First-principles data

Compound	Case	Functional	Remark	C44 [GPa]	C55 [GPa]	C66 [GPa]
Sr-doped polar orthorhombic ZrO2 (Pca2₁) with Sr on 3.12% of cation sites and charge-compensating vacancies on 1.56% of O sites	Zr31SrO63 SQS (one configuration), (111) film, in-plane strain +3% biaxial, single domain, long axis labelled 1, polarization axis labelled 3 with its sense taken from the fluorite parent	r2SCAN+rVV10	not checked against measurements	59	26	62
Cr-doped polar orthorhombic Hf0.5Zr0.5O2 (Pca2₁) with Cr on 6.25% of cation sites and charge-compensating vacancies on 1.56% of O sites	zero external stress, one Hf15Zr15Cr2O63 SQS supercell, one domain, index 1 for the long axis and 3 for the polar axis, pointing along P relative to fluorite	LDA	not checked against measurements	86	82	126
polar orthorhombic (Pca21) Hf0.5Zr0.5O2 with uncompensated vacancies on 3.12% of the O sites	(111) film at -2% biaxial strain, one quasi-random Hf16Zr16O62 cell, single domain, axis 1 the long one and 3 along the polarization as counted from fluorite	r2SCAN+rVV10	not checked against measurements	96	105	143
In-doped polar orthorhombic HfO2 (Pca2₁) with In on 6.25% of cation sites and charge-compensating vacancies on 1.56% of O sites	Hf30In2O63 SQS (one configuration), (001) film, in-plane strain 0% biaxial, single domain, long axis labelled 1, polarization axis labelled 3 with its sense taken from the fluorite parent	r2SCAN+rVV10	not checked against measurements	92	89	126
polar orthorhombic (Pca21) Hf0.5Zr0.5O2 with Ca on 6.25% of the cation sites and Nb on 12.5% of the cation sites	stress-free, one quasi-random Hf13Zr13Nb4Ca2O64 cell, single domain, axis 1 the long one and 3 along the polarization as counted from fluorite	r²SCAN	not checked against measurements	81	77	117
La-doped polar orthorhombic Hf0.5Zr0.5O2 (Pca2₁) with La on 12.5% of cation sites and charge-compensating vacancies on 3.12% of O sites	Hf14Zr14La4O62 SQS (one configuration), (001) film, in-plane strain +2% biaxial, single domain, long axis labelled 1, polarization axis labelled 3 with its sense taken from the fluorite parent	r²SCAN	not checked against measurements; the polar phase is strongly distorted	65	35	54
polar orthorhombic (Pca21) HfO2 with Sc on 12.5% of the cation sites and compensating vacancies on 3.12% of the O sites	stress-free, one quasi-random Hf28Sc4O62 cell, single domain, axis 1 the long one and 3 along the polarization as counted from fluorite	HSE06	not checked against measurements	83	73	110
polar orthorhombic (Pca21) Hf0.5Zr0.5O2 with Sc on 6.25% of the cation sites and W on 3.12% of the cation sites	zero external stress, one Zr15Hf14Sc2WO64 SQS supercell, one domain, index 1 for the long axis and 3 for the polar axis, pointing along P relative to fluorite	GGA-PBEsol	not checked against measurements	84	84	122
polar orthorhombic (Pca21) ZrO2 with Ga on 12.5% of the cation sites and compensating vacancies on 3.12% of the O sites	(001) film at 0% biaxial strain, one quasi-random Zr28Ga4O62 cell, single domain, axis 1 the long one and 3 along the polarization as counted from fluorite	GGA-PBEsol	not checked against measurements; the polar phase is strongly distorted	60	44	58
Ga-doped polar orthorhombic Hf0.5Zr0.5O2 (Pca2₁) with Ga on 6.25% of cation sites and charge-compensating vacancies on 1.56% of O sites	Hf15Zr15Ga2O63 SQS (one configuration), (111) film, in-plane strain 0% biaxial, single domain, long axis labelled 1, polarization axis labelled 3 with its sense taken from the fluorite parent	LDA	not checked against measurements	73	72	111
Sm-doped polar orthorhombic Hf0.5Zr0.5O2 (Pca2₁) with Sm on 18.8% of cation sites and charge-compensating vacancies on 4.69% of O sites	zero external stress, one Hf13Zr13Sm6O61 SQS supercell, one domain, index 1 for the long axis and 3 for the polar axis, pointing along P relative to fluorite	GGA-PBEsol	not checked against measurements; the polar phase is strongly distorted; a more distorted form of the stress-free polar phase is lower	58	62	75
La-doped polar orthorhombic ZrO2 (Pca2₁) with La on 6.25% of cation sites and charge-compensating vacancies on 1.56% of O sites	Zr30La2O63 SQS (one configuration), (111) film, in-plane strain +2% biaxial, single domain, long axis labelled 1, polarization axis labelled 3 with its sense taken from the fluorite parent	LDA	not checked against measurements	74	63	91
Pb-doped polar orthorhombic ZrO2 (Pca2₁) with Pb on 3.12% of cation sites and charge-compensating vacancies on 1.56% of O sites	zero external stress, one Zr31PbO63 SQS supercell, one domain, index 1 for the long axis and 3 for the polar axis, pointing along P relative to fluorite	GGA-PBEsol	not checked against measurements	78	78	109
polar orthorhombic (Pca21) Hf0.5Zr0.5O2 with Ga on 3.12% of the cation sites and Ta on 3.12% of the cation sites	stress-free, one quasi-random Hf15Zr15GaTaO64 cell, single domain, axis 1 the long one and 3 along the polarization as counted from fluorite	GGA-PBEsol	not checked against measurements	82	83	120
Zn-doped polar orthorhombic Hf0.5Zr0.5O2 (Pca2₁) with Zn on 3.12% of cation sites and charge-compensating vacancies on 1.56% of O sites	zero external stress, one Zr16Hf15ZnO63 SQS supercell, one domain, index 1 for the long axis and 3 for the polar axis, pointing along P relative to fluorite	LDA	not checked against measurements	83	86	123
Ga-doped polar orthorhombic Hf0.5Zr0.5O2 (Pca2₁) with Ga on 12.5% of cation sites and charge-compensating vacancies on 3.12% of O sites	Hf14Zr14Ga4O62 SQS (one configuration), (001) film, in-plane strain -2% biaxial, single domain, long axis labelled 1, polarization axis labelled 3 with its sense taken from the fluorite parent	r²SCAN	not checked against measurements	75	63	94